| crystal | system | method | remark | C_Q (e²qQ/h) of ⁷¹Ga [MHz] |
|---|---|---|---|---|
| InGaZnO4 quenched into the amorphous state at 270 K ps⁻¹ | Ga atom (bonded to 4 O; 3.21 Å from the defect) at interstitial H (charge -1; as H on metal; nearest metals Zn at 1.7 Å, Zn at 1.7 Å, Zn at 2.4 Å, Zn at 2.5 Å and Zn at 3.0 Å) | LAK on r2SCAN geometries | such values missed their lab check; a learned potential made the glass; usually not the lowest form at this charge | 20.1 |